Calculated properties

| compound | system | method | remark | energy to move that N into the electrode [eV] |
|---|---|---|---|---|
| wurtzite AlN(0001) slab between two RhAl(110) contacts held at equal potential | 8 cation planes thick, CsCl-type RhAl strained to fit the film, abrupt single-domain model, polarized from bottom to top, with one N moved from the film's outermost layer into the electrode at the top interface, one per 83 Å², neutral cell | PBEsol with a finer k-mesh on r2SCAN+rVV10 geometries | not checked against measurements; the electrode is strained by up to 6.4% | 4.17 |
| shorted MIM capacitor with a wurtzite Al0.67Sc0.33N(0001) dielectric and Rh(111) electrodes | 8 cation planes thick, ordered alloy with zigzag chains of the rarer cation, fcc Rh strained to fit the film, abrupt single-domain model, polarized from bottom to top, with one N moved from the film's outermost layer into the electrode at the top interface, one per 83 Å², neutral cell | LDA on r2SCAN+rVV10 geometries | not checked against measurements | 2.17 |